Simulation summary

An O atom (bonded to 1 In, 1 Ga and 2 Zn; 2.62 Å from the defect) at interstitial H (charge +1; as a hydroxyl; nearest metals Ga at 2.5 Å, In at 2.6 Å, Zn at 2.7 Å, In at 2.8 Å and Ga at 2.8 Å) in amorphous In-Ga-Zn oxide (In:Ga:Zn = 2:3:1) was studied in r²SCAN (remark: such values missed their lab check; a learned potential made the glass), where its electric quadrupole coupling constant C_Q of the O-17 nucleus equals 2.01 MHz and its asymmetry parameter of the nuclear quadrupole interaction equals 0.15.
An O atom (bonded to 2 Ga and 1 Zn at 1.81 to 2.00 Å) (the higher in coupling of 2 such) in gallium zinc oxide (amorphous, 5 Ga per 1 Zn) (defect-free, melt-quenched sample 8) was studied in HSE06 on r2SCAN geometries (remark: such values missed their lab check; a learned potential made the glass), where its electric quadrupole coupling constant C_Q of the O-17 nucleus equals 6.32 MHz.
An O atom (bonded to 1 In and 3 Ga; to 3 Ga without the defect; 2.42 Å from the defect) at an O vacancy holding one H (charge +1; as H on metal; the missing O was bonded to 1 In and 2 Ga; nearest metals Ga at 1.8 Å, Ga at 1.9 Å, In at 2.1 Å, Ga at 3.0 Å and Ga at 3.3 Å) in indium gallium oxide (amorphous, 1 In per 2 Ga) was studied in HSE06 on r2SCAN geometries (remark: such values missed their lab check; a learned potential made the glass), where its electric quadrupole coupling constant C_Q of the O-17 nucleus equals 3.56 MHz.
Within LAK on r2SCAN geometries, an O atom (bonded to 2 In and 2 Ga; to 1 In and 2 Ga without the defect; 3.49 Å from the defect) at an O vacancy (charge 0; the missing O was bonded to 1 In and 2 Ga; nearest metals In at 1.3 Å, Ga at 1.6 Å, In at 3.5 Å, Ga at 3.5 Å and Ga at 3.5 Å) in indium gallium oxide (amorphous, 1 In per 1 Ga) (remark: such values missed their lab check; a learned potential made the glass; includes a lasting rearrangement of the glass; the sign means little, as η is near 1) is found to have an electric quadrupole coupling constant C_Q of the O-17 nucleus of 2.57 MHz.
Within r²SCAN, an O atom (bonded to 1 In and 2 Ga; to 1 In and 3 Ga without the defect; 3.62 Å from the defect) at interstitial H (charge -1; as a hydroxyl; nearest metals Ga at 2.2 Å, In at 2.6 Å, Ga at 2.8 Å, Ga at 2.8 Å and Ga at 3.1 Å) in indium gallium oxide (amorphous, 1 In per 5 Ga) (remark: such values missed their lab check; a learned potential made the glass; metals trap two of the electrons, and in HSE06 such forms are almost never as stable as charge +1; includes a lasting rearrangement of the glass) is found to have an electric quadrupole coupling constant C_Q of the O-17 nucleus of 5.61 MHz and an asymmetry parameter of the nuclear quadrupole interaction of 0.18.
An O atom (bonded to 2 In and 1 Ga; 3.09 Å from the defect) at interstitial H (charge +1; as a hydroxyl; nearest metals Ga at 2.7 Å, In at 2.7 Å, In at 2.8 Å, In at 2.9 Å and In at 3.0 Å) in a-InGaZnO (In:Ga:Zn = 4:1:1) was studied in HSE06 on r2SCAN geometries (remark: such values missed their lab check; a learned potential made the glass; includes a lasting rearrangement of the glass), where its electric quadrupole coupling constant C_Q of the O-17 nucleus equals 6.01 MHz.
An O atom (bonded to 3 In at 2.06 to 2.09 Å) (the higher in coupling of 2 such) in amorphous In-Ga oxide (In:Ga = 3:1) (defect-free, quenched sample 7) was studied in r²SCAN (remark: such values missed their lab check; a learned potential made the glass), where its electric quadrupole coupling constant C_Q of the O-17 nucleus equals 5.47 MHz and its asymmetry parameter of the nuclear quadrupole interaction equals 0.55.
An O atom (bonded to 3 In; to 3 In and 1 Zn without the defect; 2.47 Å from the defect) at an O vacancy with one H 2.5 Å away (charge -1; as H on metal; the missing O was bonded to 4 In; the metals nearest to the vacant site are In at 1.9 Å, In at 2.0 Å, In at 2.5 Å, In at 2.7 Å and Ga at 3.6 Å) in amorphous InGaZnO4 of low density (5.53 g/cm³) was studied in HSE06 on r2SCAN geometries (remark: such values missed their lab check; a learned potential made the glass; metals trap two of the electrons, and in HSE06 such forms are almost never as stable as charge +1; includes a lasting rearrangement of the glass), where its electric quadrupole coupling constant C_Q of the O-17 nucleus equals -4.64 MHz.